Calculated properties

NaTi(CN2)2 [R-3m] / r2SCAN meta-GGA / theoretical band gap: 0.7 eV
TaSc2MgS6 [Imma, #74] / r2SCAN+rVV10 / formation energy: -1.8 eV per atom
VRuYO6 [P2_1/c, #14] / r2SCAN meta-GGA / volume: 11 Å³ per atom
cubic zirconium oxysulfide, (221) face / r2SCAN meta-GGA / surface energy: 0.9 J/m²
Sc3Li2AsS4 [R-3m, #166] / r2SCAN meta-GGA / bulk modulus: 62 GPa
CuSi2 [Cmcm, #63] / r2SCAN meta-GGA / net magnetic moment: 0.0 μB per atom
HgSiSF6 [P-1, #2], (100) face / r2SCAN meta-GGA / surface energy: 0.1 J/m²
Ga2PdO3 [P2_1/m, #11] / r2SCAN meta-GGA / density: 7.10 g/cm³ / energy above competing phases: 63 meV/atom / cohesive energy: 4.73 eV/atom / states at Fermi level: 0.21 per eV per atom